OFR2 predicts that zirconium diiodide (P$\bar{3}$m1) (remark: doubtful: it includes the strain energy of another functional's geometry) has an E$_{form}$ of -1.05 eV/atom. In experiments on ZrI2 (phase not stated), the formation enthalpy is -259 kJ/mol, or -0.895 eV/atom (298 K).

HSE06 gives Mg$_{5}$ZnSSe$_{5}$ (R3) an E$_{form}$ of -1.35 eV/atom.

WC predicts that CsCl-type lead(II) selenide has an E$_{form}$ of -0.33 eV/atom. In the lab, PbSe (Fm-3m) shows a formation enthalpy of -102.9 kJ/mol (298 K).

r2SCAN gives Cd$_{8}$Se$_{5}$STe$_{2}$ (F222) an E$_{form}$ of -0.56 eV/atom.

PBEsol predicts that HfTiNi$_{4}$Si$_{4}$ (Cmmm) has an E$_{form}$ of -0.76 eV/atom.

r2SCAN+rVV10 gives TiNbC (P$\bar{3}$m1) (ordering with P$\bar{3}$m1 symmetry, 12% of pairs unlike) (remark: doubtful: it includes the strain energy of another functional's geometry) an E$_{form}$ of -0.68 eV/atom.

PBEsol gives Ge$_{4}$SSe$_{3}$ (Cmmm) an E$_{form}$ of -0.26 eV/atom.

PBEsol gives ScTiCoZn (P4mm) an E$_{form}$ of -0.34 eV/atom.

SCAN predicts that Sn$_{5}$Ge$_{10}$Si (P3m1) (remark: doubtful: it includes the strain energy of another functional's geometry) has an E$_{form}$ of 0.10 eV/atom.

SCAN+rVV10 predicts that NaBe$_{4}$Bi$_{3}$ (R$\bar{3}$m) has an E$_{form}$ of 0.29 eV/atom.

HSE06 gives CaCoAuSi$_{2}$ (I$\bar{4}$m2) an E$_{form}$ of -0.49 eV/atom.

HSE06 gives TiVSi (P4/nmm) (remark: doubtful: it includes the strain energy of another functional's geometry) an E$_{form}$ of -0.79 eV/atom.